SrSi4O9 (P321)
functional: r²SCAN with the gap of HSE06, with independent particles
max. principal optical refractive index extrapolated to zero photon energy: 1.65
Wemple–DiDomenico oscillator energy: 14.2 eV

BaSrLuBiO6 (F-43m)
functional: r²SCAN with the gap of HSE06, with independent particles
max. principal optical refractive index extrapolated to zero photon energy: 2.02
Wemple–DiDomenico oscillator energy: 8.1 eV

PbIn2O5 (Cmcm)
functional: r²SCAN with the gap of HSE06, with independent particles
max. principal optical refractive index extrapolated to zero photon energy: 2.17
Wemple–DiDomenico oscillator energy: 5.4 eV

pyrochlore Y2Ti2O7 (Fd-3m), gap: G0W0
functional: r²SCAN with the gap of G₀W₀@r²SCAN, with independent particles
max. principal optical refractive index extrapolated to zero photon energy: 2.14
Wemple–DiDomenico oscillator energy: 8.5 eV

K2AuBi (Cmcm)
functional: r²SCAN+rVV10 with the gap of HSE06, with independent particles
max. principal optical refractive index extrapolated to zero photon energy: 3.26
Wemple–DiDomenico oscillator energy: 2.9 eV

Ba5As3O (I4/mcm)
functional: r²SCAN with the gap of HSE06, with independent particles
max. principal optical refractive index extrapolated to zero photon energy: 3.04
Wemple–DiDomenico oscillator energy: 2.3 eV

MgTeO4 (P2/c)
functional: r²SCAN with the gap of HSE06, with independent particles
max. principal optical refractive index extrapolated to zero photon energy: 1.89
Wemple–DiDomenico oscillator energy: 10.0 eV

LiLa2TaO6 (P2_1/c), gap: own
functional: r²SCAN with the gap of PBE0, with independent particles
max. principal optical refractive index extrapolated to zero photon energy: 2.01
Wemple–DiDomenico oscillator energy: 10.6 eV

MgHg2Te3 (Cc)
functional: r²SCAN+rVV10 with the gap of HSE06, with independent particles
max. principal optical refractive index extrapolated to zero photon energy: 2.97
Wemple–DiDomenico oscillator energy: 3.1 eV

Sr2TaN3 (C2/c)
functional: r²SCAN with the gap of HSE06, with independent particles
max. principal optical refractive index extrapolated to zero photon energy: 2.32
Wemple–DiDomenico oscillator energy: 6.7 eV

Sn3WO6 (C2/c)
functional: r²SCAN+rVV10 with the gap of HSE06, with independent particles
max. principal optical refractive index extrapolated to zero photon energy: 2.41
Wemple–DiDomenico oscillator energy: 5.6 eV

gamma-silver tungsten oxide (Fd-3m)
functional: r²SCAN with the gap of HSE06, with independent particles
max. principal optical refractive index extrapolated to zero photon energy: 2.03
Wemple–DiDomenico oscillator energy: 8.8 eV

Ti2Sn3O10 (Cmm2)
functional: r²SCAN with the gap of HSE06, with independent particles
max. principal optical refractive index extrapolated to zero photon energy: 2.20
Wemple–DiDomenico oscillator energy: 8.0 eV

KInTe2 (I4/mcm), gap: G0W0
functional: r²SCAN+rVV10 with the gap of G₀W₀@r²SCAN, with independent particles
max. principal optical refractive index extrapolated to zero photon energy: 2.73
Wemple–DiDomenico oscillator energy: 4.9 eV

AgZn3GaS5 (P1)
functional: r²SCAN with the gap of HSE06, with independent particles
max. principal optical refractive index extrapolated to zero photon energy: 2.34
Wemple–DiDomenico oscillator energy: 6.6 eV

BiScTe3 (R3m)
functional: r²SCAN with the gap of HSE06, with independent particles
max. principal optical refractive index extrapolated to zero photon energy: 3.85
Wemple–DiDomenico oscillator energy: 2.8 eV